Simulation summary

r²SCAN predicts that Mg substituting for Al at the Σ3 (111)[1-10] symmetric tilt grain boundary in RuAl with the CsCl structure (preferred segregation site, areal solute density 1/0.62 nm⁻²) has a distance from the Mg solute to the nearest Ru atom of 2.70 Å, a distance from the Mg solute to the nearest Al atom of 3.10 Å, a q_Bader of the Mg solute of 1.59 e and a Voronoi atomic volume of segregated Mg of 16.3 Å3.